First-principles data

With r²SCAN, we obtain for tetragonal Au3CuY2Si4 (P-4m2) a N(E_F) with SOC of 0.25 per eV per atom.

Calculations on monoclinic PuU2Sr3N6 (C2/m) with r²SCAN yield a N(E_F) with SOC of 0.44 per eV per atom.